{"compound": "HoIr3", "space_group": "Pm-3m", "method": "DFT (PBEsol)", "density [g cm⁻³]": 19.41, "ΔE vs. competing phases [meV per atom]": 176, "N(EF) [per eV per atom]": 1.09}